Computed values

Q: What does PBEsol ΔSCF on r2SCAN+rVV10 geometries give for a Si atom (in a molecule with no bond to the surface; bonded to 4 O) of intact adsorbed Si(OEt)4 on surface-hydroxylated (0001) α-Al2O3 (areal density of bridging OH = 15.3 nm⁻²) (adsorption density 0.73 nm⁻²) (remark: not checked against measurements)?
A: The core-level Si 2p3/2 binding-energy shift (relative to Si bonded to 4 O in gaseous Si(OEt)4) is -0.49 eV.